DFT results

Formula	Symmetry	System	Method	Remark	Result
gas-phase reaction SiH3I → SiH2I + H	-	-	a collision-limit estimate on ωB97M(2)//PBE0-D3(BJ)	not checked against measurements	log10 of an upper bound on the high-pressure rate constant in s⁻¹ (200 °C) -24.5; log10 of an upper bound on the high-pressure rate constant in s⁻¹ (300 °C) -17.2; log10 of an upper bound on the high-pressure rate constant in s⁻¹ (400 °C) -12.0
the aqueous cleavage of the Si-Si bond of SiH(OH)2-SiH3 (a cluster model of silicon) by HF	-	3 further explicit waters, etchant at 1 mol/L, associative path	ωB97M-V/SMD//B3LYP-D4	this method missed its lab check; the change with temperature is unreliable	Gibbs energy barrier at 80 °C (largest rise from the reactants or any minimum reached first) 77.6 kJ/mol; log10 of the Eyring rate per bond in s⁻¹ (80 °C, 1 mol/L of etchant) 1.4
non-crystalline SiO2 carrying 4.1 Si-CH3 terminations per nm² of surface	-	O atom (in OH; bonded to H, and to Si of the surface) of reacted OH (bonded to the surface, from which CH3 came loose), coverage 0.69 per nm²	r²SCAN ΔSCF on r²SCAN+rVV10 geometries	not checked against measurements; one small patch, and a learned potential made the glass; other products may be lower	core-level O 1s binding-energy shift (relative to O bonded to 2 H in gaseous H2O) -2.13 eV; initial-state part of the O 1s shift (relative to O bonded to 2 H in gaseous H2O) 0.11 eV; final-state (screening) part of the O 1s shift (relative to O bonded to 2 H in gaseous H2O) -2.24 eV
hafnium disilicide (HfSi2)	Cmcm, No. 63	missing silicon atom (v_Si), the 4c Si site whose nearest neighbor is Si at 2.58 Å	RPBE + dilute-defect thermodynamics	not checked against measurements	effective formation energy at low temperature (stoichiometric crystal) 1.20 eV
polar orthorhombic (Pca21) HfO2 with Al on 3.12% of the cation sites and Nb on 3.12% of the cation sites	-	stress-free, one quasi-random Hf30AlNbO64 cell, uniform polarization reversal through the tetragonal structure	DFT-LDA	the same calculation in r2SCAN+rVV10 missed its lab check; the tetragonal structure is distorted; real films switch at far lower fields	intrinsic coercive field from the path's steepest slope (forward) 17.3 MV/cm; intrinsic coercive field from the path's steepest slope (backward) 16.6 MV/cm
a-SiOCN containing 11 at.% H (Si40O40N18C10H14 cell)	-	reaction Si-N + H2O → Si-OH + H-N of one molecule with one Si-N bond, at one 1.68 Å bond picked for a low transition state, with the attacked Si bonded to 3 O and 1 N, and the leaving N to 1 H and 2 Si at angles of 118° and 125° to the bond, before the molecule comes	r²SCAN+rVV10	the glass is a bond-switching model	Bader charge of the attacked Si 3.22 e; Bader charge of the leaving N -1.98 e
bare W(110)	-	reaction [C2H3O2]* + MoF6 → F* + [C2H3O2]MoF5* at a full inhibitor layer of acetic acid (bound by AcOH → C2H3O2* + ½ H2; 7.4 per nm²), less one molecule per cell,, 1.48 nm² cell	r²SCAN+rVV10	not checked against measurements; from a constrained structure, not a true saddle; its electronic state is in doubt; the adsorbed precursor is ionized, so this holds only at about one per cell	activation barrier (from the adsorbed state) 2.68 eV
an O vacancy in amorphous In-Ga oxide (In:Ga = 1:2)	-	mean over sites	DD-PBE0	a learned potential made the glass; not checked against measurements; some of its traps are shallow in r2SCAN, and may ionise in a larger cell	transition level below conduction band (+2/0) 0.49 eV; transition level below conduction band (+2/0, after any downhill hop at each charge) 0.33 eV; transition level below conduction band (+2/0, with both charges kept at one site) 0.66 eV
initially unpassivated InP(110) with chlorine adsorbed to an areal density of 10.9 atoms/nm²	-	1.47 nm² cell	r²SCAN+rVV10	a rebuilt layer, which a real surface needn't reach	mean Bader charge (added Cl bonded to 2 In) -0.64 e; mean Cl-In bond length (added Cl bonded to 2 In) 2.607 Å
*SiHF → *SiH + *F over Mo(111)	-	-	harmonic transition-state theory on RPBE//rev-vdW-DF2	-	log10 of the forward rate constant in s⁻¹ (200 °C) 11.4; log10 of the forward rate constant in s⁻¹ (300 °C) 11.6; log10 of the forward rate constant in s⁻¹ (400 °C) 11.8; log10 of the backward rate constant in s⁻¹ (300 °C, per site at unit coverages) 6.7
amorphous InGaZnO4 with 6.9 OH per nm²	-	reaction O-Zr(NEtMe)3* + H2O → O-Zr(NEtMe)2(OH)* + HNEtMe (co-reactant's ligand exchange; following O-H* + Zr(NEtMe)4 → O-Zr(NEtMe)3* + HNEtMe; the grafted Zr is bonded to one O and one OH of the surface), 1.16 nm² cell	rev-vdW-DF2//r²SCAN+rVV10	r2SCAN+rVV10 missed its lab check on barriers; a barrierless path may exist; a lower path may exist; one patch of a glass that a learned potential made	activation barrier (from the adsorbed state) 0.27 eV; transition-state energy (relative to the separated reactants) -0.61 eV; reverse barrier (from the adsorbed products) 0.93 eV; overall barrier (largest rise from any state to a later one, desorption included) 0.52 eV
the gas-phase reaction ZrCl(NMe2)3 → Zr(NMe2)3 + Cl	-	-	PBE0-D3(BJ)	-	Zr-Cl distance to the leaving ligand in the reactant 2.417 Å; total Wiberg-Mayer bond order to the leaving ligand 0.78; relaxed force constant of the bond that breaks 179 N/m; Bader charge on the leaving ligand in the reactant -0.72 e; electronic dissociation energy to unrelaxed fragments 546 kJ/mol
magnesium oxide (MgO)	Fm-3m, No. 225	in tension along [110], other stresses relaxed	r²SCAN	past the first instability in r2SCAN	true tensile stress (at 17.5% tensile strain) 32.3 GPa; true tensile stress (at 20% tensile strain) 33.6 GPa; true tensile stress (at 22.5% tensile strain) 34.6 GPa; true tensile stress (at 25% tensile strain) 35.0 GPa; true tensile stress (at 27.5% tensile strain) 35.1 GPa; true tensile stress (at 30% tensile strain) 34.9 GPa
RhFCl + F⁺ + 2e⁻ channel in the electron ionization of gas-phase RhF2Cl	-	-	PBE0-D3(BJ)//ωB97X-D3(BJ)	not checked against measurements	thermochemical threshold energy at 0 K 20.30 eV
clean (111) surface of copper	-	reaction Hthd → thd* + H* (by O-H scission; Hthd = 2,2,6,6-tetramethyl-3,5-heptanedione (enol)), 1.48 nm² cell, gas at 10 Pa	transition-state theory on rev-vdW-DF2//r²SCAN+rVV10	this method missed its lab check on sticking probabilities; assumes that the H is carried off	log10 of the net rate per site in s⁻¹, ignoring competing reactions (150 °C) -3.8; log10 of the net rate per site in s⁻¹, ignoring competing reactions (250 °C) -3.1; log10 of the net rate per site in s⁻¹, ignoring competing reactions (350 °C) -2.6; log10 of the net rate per site in s⁻¹, ignoring competing reactions (450 °C) -2.2
ferroelectric orthorhombic hafnium oxide	-	Ag_i migration, path: the lowest for long-range travel along one line, charge 0	GGA-PBEsol	a rival form or path lies close; not checked against measurements	migration volume (positive if pressure raises the barrier) 2.4 Å³